Computed values

When a (0001)-oriented film of NiCu₂Al₂ (with a thickness of about 10 Å, orientation given in the ordered crystal's own axes) is calculated with LDA, the work function is 4.4 eV.
When Rb2FeI4 [P21] is calculated with HSE06+SOC, the theoretical gap between filled and empty levels is 3.271 eV, the largest spin moment on one atom is 3.562 μB and the largest orbital moment on one atom, in size is 0.143 μB.
When FeNiSe4 [C2/m] is calculated with HSEsol, the magnetic moment is 0.4 μB/atom.
When a sheet of V3CrSe8 [R-3m] (2 layers) is calculated with rVV10, the work function is 5.3 eV.
When the (110) surface of Sr2MgAg [P4/mmm] (5.5 Å film) is calculated with mBEEF, the work function is 2.5 eV.
When orthorhombic ScZr₇ [Immm] is calculated with SOGGA, the density of states within about 0.4 eV of the Fermi level is 1.095 states/eV per atom.
We ran MEAM (force field) on a (100) slab of tetragonal V₇Co [I4/mmm] (10.3 Å thick layer) and found that its surface energy is 2.5 J/m2.
We ran HSE06 on a (110) slab of orthorhombic Tl₂Cu₂SnSe₄ [Fmm2] (16.0 Å thick layer) (remark: doubtful: the cells may differ in a second way, such as a distortion that only some of them made, so their differences needn't come from the stated change) and found that its electron affinity is 4.4 eV.
We ran r2SCAN on cubic RhCoAl₂ [Fm3̄m] and found that its formation energy is -0.8 eV/atom.
We ran r²SCAN+rVV10 on the (100) surface of avogadrite (KBF4) [Pnma] (13.0 Å film) and found that its ionization potential is 8.4 eV.
When Ir-site Pt (Pt_Ir) in cubic NaPbIrH₆ [F4̄3m] (1 of 4 replaced) is calculated with HSE06, the theoretical widest gap near the Fermi level is 2.488 eV and the theoretical gap between filled and empty levels is 0.000 eV.
We ran PET-OMat-S (machine-learned potential) on triclinic Al₃BNAs₃ [P1] and found that its volume is 18 Å³/atom.
We ran TM on Si2AsNO [P21] and found that its median energy of the optical transitions is 5.694 eV.
When the (001) surface of RhAsP [P21/c] (11.0 Å film) is calculated with HSE06, the work function is 5.0 eV.
We ran r2SCAN on triclinic Bi₄Y₃InO₁₂ [P1] (remark: doubtful) and found that its hole mass (harmonic mean over directions) is 4.041 m_e.
We ran PBEsol on a (110)-oriented film of AuAg₆Zn₂ (thickness: approx. 11 Å, indexing: ordered cell, substitution: Pd for outermost Ag) and found that its density of states within about 0.2 eV of the Fermi level is 0.288 states/eV per atom.
When Se-site Sb (Sb_Se) (site 2 of 2) in orthorhombic ordered PbS₀.₅Se₀.₅ [Pmmm] (1 of 6 replaced) is calculated with HSE06, the theoretical gap between filled and empty levels is 0.000 eV.
We ran r2SCAN on orthorhombic Ti₃Sn [Pmmn] and found that its lattice constant a is 4.758 Å, its lattice constant b is 5.709 Å, its lattice constant c is 5.266 Å, its density is 6.091 g/cm³, its mean distance to the nearest neighbour is 2.839 Å and its mean distance from Ti to its 12 nearest neighbours is 2.940 Å. When Ti3Sn (P63/mmc) is measured, the density is 6 g/cm³.
We ran r2SCAN on Sb substituting for As (site 2 of 3) in InGa6As7 [R3] (1 in 14) and found that its theoretical widest gap near the Fermi level is 0.650 eV and its theoretical gap between filled and empty levels is 0.650 eV.
We ran r²SCAN+rVV10 on tetragonal SrCo₂Sb₂ [I4/mmm] and found that its volume is 21 Å³/atom.
We ran BEEF-vdW on a (0001) slab of rhombohedral Mg₃Ni₂In₂ [R3̄m] (13.9 Å thick layer) and found that its work function is 3.0 eV.
We ran PBEsol on hexagonal ZrIrAs [P6̄m2] and found that its volume is 16 Å³/atom.
When a freestanding sheet of monoclinic ordered PtS₀.₅Se₁.₅ [Cm] (N = 2 layers) is calculated with rVV10, the theoretical band gap is 0.4 eV.
We ran PBEsol on tetragonal Ba₂CuGe₂O₇ [P4̄2₁m] and found that its largest spin moment on one atom is 0.604 μB.